Q: What does HSE06 on r2SCAN+rVV10 geometries give for a free-standing (001) film of 6 cation layers cut from polar orthorhombic (Pca21) HfO2 (polar axis c, with 2 × (O replaced by 2 F) on each face per 26 Å² cell, faces named by its polarization as cut) (remark: not checked against measurements; the film left that phase as it relaxed, and what it became depends on the search; rough, as the bare film leaves this phase)?
A: The E_sub per substitution of 2 F for one O on the pristine slab, using HF and producing H2O (negative when energetically favoured) is -2.383 eV.

Task: estimate the LDA on r2SCAN+rVV10 geometries result for a free-standing (001) film of 8 cation layers cut from polar orthorhombic (Pca21) ZrO2 (polar axis c, with 2 H2O taken up on each face and 1 × (H⁺ taken off on the positive face and H⁺ added on the negative face) per 27 Å² cell) (remark: not checked against measurements; rough, as the bare film leaves this phase).
Answer: energy change per cell on H2O uptake, relative to the bare film (negative if favourable) -8.161 eV

Q: What does PBEsol on r2SCAN+rVV10 geometries give for a freestanding Hf0.5Zr0.5O2 membrane with (100) faces and 2 cation layers, derived from the polar oIII polymorph (Pca2_1) (polar axis c, Hf and Zr in alternate planes, with 2 × (O replaced by 2 F) on each face per 26 Å² cell) (remark: not checked against measurements; rough, as the bare film leaves this phase)?
A: The E_sub per substitution of 2 F for one O on the pristine slab, using HF and producing H2O (negative when energetically favoured) is -1.885 eV.

Q: What does PBEsol on r2SCAN+rVV10 geometries give for an unsupported w-ZnO(0001) film (P6_3mc, 4 cation layers) (2×2 cell, with 1 × (O²⁻ added on the positive face and O²⁻ taken off on the negative face) per 36 Å² cell) (remark: not checked against measurements; rough, as the bare film leaves this phase)?
A: The formation energy per surface charge pair, referenced to the bare film (negative values are favorable) is 1.405 eV.